Computed values

Formula & Symmetry & Case & Method & Remark & Result \\
\hline
h-BN-type magnesium monoxide & - & point defect V$_\text{Mg}$[0], cell size N$_{atoms}$ = 32 & DFT-PBE & - & total magnetization of the cell 1.955 μB; highest spin moment of any atom 0.296 μB \\
ScAlO3 & R3c & Ge substituting for Al, 1 in 8 & DFT-PBEsol & - & total magnetization of the cell 0.998 μB; highest spin moment of any atom 0.330 μB \\
GaAlNP & P3m1 & point defect P$_\text{i}$[0], biaxial ε$_∥$ = +0.8% on (0001), 32 atoms/cell & vdW-DF & doubtful: the moment doesn't fit the electron count, so bands are partly filled on this k-mesh & total magnetization of the cell 0.847 μB; highest spin moment of any atom 0.392 μB \\
ZnIn2S4 & I-4 & Sn substituting for In (site 1 of 2), 10% Sn & DFT-r2SCAN & - & total magnetization of the cell 0.997 μB; highest spin moment of any atom 0.182 μB \\
ordered ScGa$_{0.5}$Al$_{0.5}$O$_3$ & R3 & point defect V$_\text{Al}$[0], cell size N$_{atoms}$ = 40 & DFT-PBEsol & - & total magnetization of the cell 2.998 μB; highest spin moment of any atom 0.397 μB \\
cesium rubidium chloride Cs$_5$RbCl$_6$ & P$\bar{3}$m1 & point defect V$_\text{Cs}$[0] (site 1 of 3), cell size N$_{atoms}$ = 36 & PBE+D3 & - & total magnetization of the cell 0.980 μB; highest spin moment of any atom 0.127 μB \\
lead titanium tin oxide Pb$_3$Ti$_2$SnO$_9$ & P4mm & point defect V$_\text{Ti}$[0] (site 2 of 2), cell size N$_{atoms}$ = 30 & DFT (LDA) & doubtful & total magnetization of the cell 0.000 μB \\
hafnium tin oxide HfSnO$_4$ & Cmmm & point defect Sb$_\text{Sn}$, +3% biaxial strain in the (001) plane ({001} in the parent tetragonal cell), 1/4 doping & DFT-PBEsol & doubtful & total magnetization of the cell 0.102 μB; highest spin moment of any atom 0.026 μB \\
strontium lead titanium oxide SrPbTi$_2$O$_6$ & P4mm & point defect Bi$_\text{Ti}$ (site 2 of 2), Bi doping level: 25% & DFT-r2SCAN & - & total magnetization of the cell 0.969 μB; highest spin moment of any atom 0.204 μB \\
NaScSe$_2$O$_6$ & Pnma & point defect Hf$_\text{Sc}$, 1 out of 4 & LAK & - & total magnetization of the cell 1 μB; highest spin moment of any atom 0.281 μB \\
ordered MoS$_{1.5}$Se$_{0.5}$ & P3m1 & point defect S$_\text{Mo}$[0] (next to 6 S), cell size N$_{atoms}$ = 24 & DFT-PBEsol & doubtful: the moment doesn't fit the electron count, so bands are partly filled on this k-mesh & total magnetization of the cell 0.680 μB; highest spin moment of any atom 0.110 μB \\
TiPI & P3m1 & point defect Se$_\text{P}$, 1 out of 9 & DFT-r2SCAN & - & total magnetization of the cell 1 μB; highest spin moment of any atom 0.163 μB \\
Mg3Zn3S2Se4 & P-4m2 & Fe substituting for Zn (next to 2 S and 2 Se), 8.33% Fe & DFT-PBEsol & - & total magnetization of the cell 3.999 μB; highest spin moment of any atom 3.232 μB \\
barium hafnium titanium oxide Ba$_3$Hf$_2$TiO$_9$ & P$\bar{3}$m1 & point defect V$_\text{Ba}$[0] (site 2 of 2), cell size N$_{atoms}$ = 30 & BLYP & doubtful: the moment doesn't fit the electron count, so bands are partly filled on this k-mesh & total magnetization of the cell 1.878 μB; highest spin moment of any atom 0.196 μB \\
titanium chromium carbide TiCrC$_2$ & R$\bar{3}$m & point defect P$_\text{C}$, 1 out of 14 & DFT-PBE & doubtful: the cells may be in different spin or electronic states, so their differences needn't come from the stated change & total magnetization of the cell 0.003 μB \\
trisodium orthovanadate & I$\bar{4}$2m & point defect Mo$_\text{V}$, doped at 1 in 4, biaxially strained by +2.4% in the (001) plane & DFT-PBEsol & - & total magnetization of the cell 1 μB \\
2H-moly disulfide & P6$_3$/mmc & point defect Mo$_\text{i}$[0], cell size N$_{atoms}$ = 24 & DFT-HSE06 & doubtful & total magnetization of the cell 0.500 μB; highest spin moment of any atom 0.139 μB \\
orthorhombic calcium dichloride & Pnnm & point defect Te$_\text{Cl}$, 1 out of 16 & DFT-r2SCAN & - & total magnetization of the cell 1 μB; highest spin moment of any atom 0.474 μB \\
ZrSnS4 & P3m1 & Al substituting for Sn, 1 in 4 & PBE+D3(BJ) & doubtful & total magnetization of the cell 0.154 μB; highest spin moment of any atom 0.012 μB \\
BaTiO3 & Pmm2 & Nb substituting for Ti, under -1% of biaxial strain in the (100) plane, 25% Nb & PBE0 & doubtful & total magnetization of the cell 0.250 μB; highest spin moment of any atom 0.050 μB \\
barium nickel tantalate & P$\bar{3}$m1 & point defect Ta$_\text{i}$[0], cell size N$_{atoms}$ = 30 & WC & doubtful: the moment doesn't fit the electron count, so bands are partly filled on this k-mesh & total magnetization of the cell 1.84 μB; highest spin moment of any atom 1.355 μB \\
barium strontium titanium oxide Ba$_2$SrTi$_3$O$_9$ & P4mm & point defect Ga$_\text{Ti}$ (site 3 of 3), 1 out of 6 & r2SCAN+rVV10 & doubtful: the moment doesn't fit the electron count, so bands are partly filled on this k-mesh & total magnetization of the cell 0.878 μB; highest spin moment of any atom 0.092 μB \\
K$_6$Si$_2$O$_7$ & P2$_1$/c & point defect V$_\text{K}$[0] (site 1 of 3), cell size N$_{atoms}$ = 30 & DFT-PBEsol & - & total magnetization of the cell 1 μB; highest spin moment of any atom 0.116 μB \\
α-Si3N4 & P31c & C substituting for N (site 4 of 4), 1 in 16 & DFT-PBE & doubtful & total magnetization of the cell 1 μB \\
ordered In$_{0.5}$Ga$_{0.25}$Al$_{0.25}$N & P3m1 & point defect V$_\text{Al}$[0], cell size N$_{atoms}$ = 32 & DFT (LDA) & doubtful: the moment doesn't fit the electron count, so bands are partly filled on this k-mesh & total magnetization of the cell 2.669 μB; highest spin moment of any atom 0.228 μB \\
TiSnS3Se & P3m1 & As substituting for Se, 1 in 4 & PBE+D3(BJ) & doubtful & total magnetization of the cell 0.212 μB; highest spin moment of any atom 0.035 μB \\
graphite (C) & P63/mmc & O substituting for C (site 1 of 2), 1 in 36 & rev-vdW-DF2 & doubtful & total magnetization of the cell 0.186 μB; highest spin moment of any atom 0.018 μB \\
TiAlO3 & R-3, No. 148 & Ti-site Pb, on 1 of 8 sublattice sites & HSE03 & - & total magnetization of the cell 6 μB; highest spin moment of any atom 0.650 μB \\
intermetallic SrCa$_2$MgPb$_2$ & Pmn2$_1$ & point defect Ga$_\text{Pb}$ (7-fold site), Ga doping level: 25% & DFT-r2SCAN & doubtful & total magnetization of the cell 0.392 μB; highest spin moment of any atom 0.064 μB \\
Rb$_2$GeS$_3$ & C2/m & point defect Br$_\text{S}$ (site 1 of 3), Br doping level: 16.7% & DFT-r2SCAN & - & total magnetization of the cell 1 μB; highest spin moment of any atom 0.178 μB \\
ordered W$_{0.5}$Mo$_{0.5}$O$_3$ & P4mm & point defect V$_\text{O}$[0] (next to 1 Mo), biaxial ε$_∥$ = -1.6% on (001), 32 atoms/cell & DFT-PBEsol & doubtful & total magnetization of the cell 0.494 μB; highest spin moment of any atom 0.167 μB \\
indium aluminum sulfide InAlS$_3$ & R32 & point defect Sn$_\text{In}$, 1 out of 6 & DFT-PBEsol & doubtful & total magnetization of the cell 0.001 μB; highest spin moment of any atom 0.000 μB \\